Simulation summary

Task: estimate the r2SCAN+rVV10 result for triclinic C₈H₆ClI (space group P1).
Answer: average Bader volume of C 11.1 Å³, average Bader volume of H 6.3 Å³, average Bader volume of I 44.6 Å³ and average Bader volume of Cl 29.6 Å³

Task: estimate the r2SCAN+U result for monoclinic Ni₄CoO₈ (space group C2/m).
Answer: EFG V_zz (Co) -0.94 ×10²¹ V/m², EFG asymmetry (Co) 0.84, Co quadrupolar coupling constant C_Q (absolute value) 9.60 MHz and highest ν_NQR(Co) 1.90 MHz

Task: estimate the r2SCAN+rVV10 result for monoclinic CsKZrS₃ (space group C2/c).
Answer: m_h* (15° from c) 0.84 m0 and hole effective mass at 15° from the normal to the bc plane 1.7 m0

Task: estimate the r2SCAN+U result for SrV2O5 (space group Pmmn).
Answer: m*_DOS (electrons) 9.3 m0, conduction band effective density of states N_c at 300 K 7.1e+20 cm^-3, separation between the lowest conduction band and the next one of the same spin 0.00 eV, m_h 7.6 m0, density of states effective mass of holes 16 m0 and valence band effective density of states N_v at 300 K 1.6e+21 cm^-3